Ag1 Ga4 Sc5 in P4/mmm by r²SCAN (remark: metallic, and in good metals electrons carry most of the heat) -> K/μ 2.27, longitudinal acoustic velocity 5.02 km/s, shear sound velocity 2.64 km/s, mean sound velocity v_m 2.95 km/s, Debye temperature (Θ_D) 330 K, minimum lattice thermal conductivity κ_min 0.81 W/(m K)
Ba1 Ca2 Sb2 in P3̄m1 by r²SCAN+rVV10 -> K/μ 1.75, longitudinal acoustic velocity 3.83 km/s, shear sound velocity 2.18 km/s, mean sound velocity v_m 2.42 km/s, Debye temperature (Θ_D) 214 K, minimum lattice thermal conductivity κ_min 0.40 W/(m K)
GaZrTe in P4/nmm by r²SCAN (remark: metallic, and in good metals electrons carry most of the heat) -> K/μ 1.52, longitudinal acoustic velocity 4.76 km/s, shear sound velocity 2.82 km/s, mean sound velocity v_m 3.12 km/s, Debye temperature (Θ_D) 332 K, minimum lattice thermal conductivity κ_min 0.74 W/(m K)
In1 S2 Y4 in Cmcm by r²SCAN+rVV10 (remark: metallic, and in good metals electrons carry most of the heat) -> K/μ 1.90, longitudinal acoustic velocity 5.10 km/s, shear sound velocity 2.84 km/s, mean sound velocity v_m 3.16 km/s, Debye temperature (Θ_D) 322 K, minimum lattice thermal conductivity κ_min 0.70 W/(m K)
MnP3 in Pnma by r²SCAN (remark: metallic, and in good metals electrons carry most of the heat) -> K/μ 1.18, longitudinal acoustic velocity 7.49 km/s, shear sound velocity 4.73 km/s, mean sound velocity v_m 5.20 km/s, Debye temperature (Θ_D) 633 K, minimum lattice thermal conductivity κ_min 1.6 W/(m K)
Mg1 Sc1 Se2 in P3̄m1 by r²SCAN (remark: metallic, and in good metals electrons carry most of the heat) -> K/μ 1.68, longitudinal acoustic velocity 5.43 km/s, shear sound velocity 3.13 km/s, mean sound velocity v_m 3.47 km/s, Debye temperature (Θ_D) 378 K, minimum lattice thermal conductivity κ_min 0.87 W/(m K)
N1 Na1 O1 in P2₁/c by r²SCAN -> K/μ 2.07, longitudinal acoustic velocity 5.42 km/s, shear sound velocity 2.94 km/s, mean sound velocity v_m 3.28 km/s, Debye temperature (Θ_D) 432 K, minimum lattice thermal conductivity κ_min 1.2 W/(m K)
NaAgF4 in I4/mcm by r²SCAN -> K/μ 1.86, longitudinal acoustic velocity 4.08 km/s, shear sound velocity 2.28 km/s, mean sound velocity v_m 2.54 km/s, Debye temperature (Θ_D) 320 K, minimum lattice thermal conductivity κ_min 0.86 W/(m K)